Computed values

non-crystalline Y2O3, one H2 molecule, at one cell's bottleneck, in a ring of 4 Y and 4 O atoms, centred 1 Å from the nearest atom of the undisturbed glass, closest contact H to O 1.61 Å / r2SCAN+rVV10 (remark: not checked against measurements; a learned potential made the glass; bonds of the glass change; for the intact gas, which may also react with the glass) / barrier to permeation (highest point of the easiest path through the glass, relative to the free gas) 1.53 eV / barrier to diffusion (highest point of the easiest path through the glass, relative to the lowest site) 1.30 eV / zero-point correction to the barrier to permeation 0.18 eV